{"compound": "Ca2MgCu4Ga3", "space_group": "P-4m2", "method": "BLYP", "remark": "doubtful: it includes the strain energy of another functional's geometry", "ΔE_f [eV/atom]": -0.32}
{"compound": "Sr2RhAl", "space_group": "R3m", "method": "vdW-DF-cx", "remark": "doubtful: it includes the strain energy of another functional's geometry", "ΔE_f [eV/atom]": -0.43}